Calculations on CoGe₄Mn (I4/m, no. 87) with r²SCAN yield a C11 of 222 GPa, a C12 of 28.4 GPa, a C13 of 50.8 GPa, a C33 of 192 GPa, a C44 of 38.4 GPa and a C66 of 75.9 GPa.
With r²SCAN+rVV10, we obtain for stibnite Sb2S3 (Pnma) a C11 of 33.2 GPa, a C12 of 16.7 GPa, a C13 of 12.9 GPa, a C22 of 98.4 GPa, a C23 of 26.3 GPa and a C33 of 45.6 GPa.
Calculations on Ba2HfAs3 (Cmcm) with r²SCAN+rVV10 yield a C11 of 77.7 GPa, a C12 of 31.7 GPa, a C13 of 28.3 GPa, a C22 of 100 GPa, a C23 of 32.0 GPa and a C33 of 64.9 GPa.
Calculations on C₁₆H₃₂O₄ (P-1, no. 2) with r²SCAN+rVV10 yield a C45 of 0.3 GPa, a C46 of 0.3 GPa and a C56 of 0.4 GPa.
Calculations on Bi₂IrO₆Sr (P2₁/c, no. 14) with r²SCAN yield a C11 of 178 GPa, a C12 of 59.3 GPa, a C13 of 41.4 GPa, a C22 of 161 GPa, a C23 of 38.4 GPa and a C33 of 117 GPa.
With r²SCAN, we obtain for AlGa₂Ge₂RhSc₃ (Amm2, no. 38) a C44 of 68.1 GPa, a C55 of 93.4 GPa and a C66 of 94.5 GPa.
With r²SCAN+rVV10, we obtain for Cu₂GeHgSTe₃ (Cm, no. 8) a C44 of 32.2 GPa, a C55 of 31.3 GPa, a C66 of 15.5 GPa, a C15 of -2.2 GPa, a C25 of 0.5 GPa and a C35 of -2.3 GPa.
Calculations on Ag₄K₂S₃ (C2/m, no. 12) with r²SCAN yield a C11 of 50.6 GPa, a C12 of 28.4 GPa, a C13 of 26.6 GPa, a C22 of 75.1 GPa, a C23 of 24.2 GPa and a C33 of 61.7 GPa.